Calculated properties

IrPd3 (space group Pm-3m) (in the IrRh3 lattice) was studied in SOGGA, where its longitudinal speed of sound in a polycrystal equals 5.638 km/s, its transverse speed of sound in a polycrystal equals 2.800 km/s and its elastic Debye temperature equals 393.0 K.
FeGa (space group Pm-3m) was studied in PET-OMat-S (machine-learned potential), where its longitudinal speed of sound in a polycrystal equals 5.283 km/s, its transverse speed of sound in a polycrystal equals 2.554 km/s and its elastic Debye temperature equals 372.0 K.
TiNbCo4 (space group F-43m) was studied in MACE-MPA-0 (machine-learned potential), where its longitudinal speed of sound in a polycrystal equals 5.960 km/s, its transverse speed of sound in a polycrystal equals 2.854 km/s and its elastic Debye temperature equals 409.9 K.
Within DFT-PBEsol, MnFe4Pt3Pd4 (space group Pmmm) (remark: not the ground state; doubtful: it relaxed to a cell whose proportions differ from the given one's by over 8%) is found to have a longitudinal speed of sound in a polycrystal of 4.840 km/s, a transverse speed of sound in a polycrystal of 2.494 km/s and an elastic Debye temperature of 347.4 K.